Calculated properties

Compound  Space group  Case  Theory  Density of states within about 0.2 eV of the Fermi level [states/eV per atom]
ordered Hf$_{0.5}$Ti$_{0.5}$N  P4/mmm  (110) surface, 8.7 Å thick film  DFT-PBE  0.466